Computed values

With r2SCAN, we obtain for orthorhombic Dy₃BiO₇ [Cmcm, orthorhombic] an effective mass of electrons of 0.67 mₑ.
With r2SCAN, we obtain for Pd4Cu3In2 [C2/m] a zz component of the In electric-field-gradient tensor in its principal axis system of 4.01 ×10²¹ V/m², an In quadrupolar asymmetry parameter η_Q of 0.96, an In NQCC (absolute value) of 74.9 MHz and an In NQR frequency ν_NQR (highest line) of 11.5 MHz.
Calculations on trigonal Lu₂CAt₂ [P3̄m1, trigonal] with r2SCAN+rVV10 yield an in-plane (ab) electron effective mass of 0.32 mₑ and an electron effective mass along c of 5.2 mₑ.
With r2SCAN, we obtain for rhombohedral Ca₄Pt₃ [R3̄m, rhombohedral] an imaginary part of the interband dielectric function at 0.5 eV of 34, an imaginary part of the interband dielectric function at 0.75 eV of 43, an imaginary part of the interband dielectric function at 1 eV of 35, an imaginary part of the interband dielectric function at 1.25 eV of 20, an imaginary part of the interband dielectric function at 1.5 eV of 14 and an imaginary part of the interband dielectric function at 2 eV of 17.
Calculations on SrSc2Pd9 [R-3m] with r2SCAN yield a reflectivity (450 nm) of 53 %, a reflectivity (550 nm) of 56 %, a reflectivity (633 nm) of 60 % and a reflectivity (650 nm) of 61 %.
Calculations on MnCuAl [P4/nmm] with r2SCAN yield an imaginary part of the interband dielectric function at 3 eV of 13 and an imaginary part of the interband dielectric function at 5 eV of 9.6.
Calculations on orthorhombic Y₄CoCu₃ [Pmm2, orthorhombic] with r2SCAN yield a net magnetization of 0.07 Bohr magnetons per atom.
Calculations on monoclinic C₃H₄BrCdN₃S [P2₁/c, monoclinic] with r2SCAN+rVV10 yield a zz component of the Br electric-field-gradient tensor in its principal axis system of 25.1 ×10²¹ V/m², a Br quadrupolar asymmetry parameter η_Q of 0.10, a Br NQCC (absolute value) of 187 MHz and a Br NQR frequency ν_NQR (highest line) of 93.9 MHz.
With r2SCAN, we obtain for cubic MnCu₄In [F4̄3m, cubic] a 11 component of the elastic stiffness tensor in Voigt notation of 180 GPa, a 12 component of the elastic stiffness tensor in Voigt notation of 98.6 GPa and a 44 component of the elastic stiffness tensor in Voigt notation of 58.4 GPa.
Calculations on orthorhombic Sr₂YS₃ [Fddd, orthorhombic] with r2SCAN+rVV10 yield a Sr-4d N(E_F) per eV per Sr atom of 0.34, an Y-4d N(E_F) per eV per Y atom of 0.80 and a S-3p N(E_F) per eV per S atom of 0.044.
With r2SCAN, we obtain for hexagonal MoNiP₂ [P6₃/mmc, hexagonal] an unscreened free-electron (Drude) plasma energy of 3.39 eV, a minimum Drude plasma frequency over polarization directions of 3.34 eV, a lowest-energy plasmon of 21.95 eV, a solar absorptivity of the opaque material of 49 %, a T_vis of a 10 nm film of 22 % and a hyperbolic window width of 0.00 eV.
With r2SCAN+rVV10, we obtain for monoclinic C₈H₂₀Cl₄CuN₂O₄ [P2₁/c, monoclinic] a magnetisation μ_0M of 0.030 T.
With r2SCAN shifted to the HSE06 gap, we obtain for triclinic Hf₂ON₂ [P1, triclinic] a refractive index n at 23° from [100] (λ = 589 nm) of 2.55, a refractive index at 589 nm in a direction 66° from the b axis of 2.56 and a refractive index (589 nm, 23° from c) of 2.58.
With HSE06, we obtain for cubic Ba₂IrTaO₆ [Fm3̄m, cubic] a theoretical smallest valence-to-conduction band separation at the same k-point of 3.26 eV, a theoretical energy gap including spin-orbit interaction of 3.12 eV and a theoretical direct band gap with SOC of 3.17 eV.
With r2SCAN+rVV10 shifted to the HSE06 gap, we obtain for RbLiAg2Cl4 [I222] an a-axis refractive index at 589 nm of 1.88, a b-axis refractive index at 589 nm of 1.86 and a c-axis refractive index at 589 nm of 1.80.
Calculations on Y3Mg3RhAu2 [P-62m] with r2SCAN yield a plasma energy ħω_p of 3.42 eV, an rms band velocity at the Fermi level of 3.17 ×10⁵ m/s, a ρλ of 15.4 ×10⁻¹⁶ Ω m², a ħω_p,min of 2.66 eV, a plasma frequency along the direction where it is highest of 4.58 eV and a product of bulk resistivity and mean free path (ρ_0λ) along the optimal axis of 9.13 ×10⁻¹⁶ Ω m².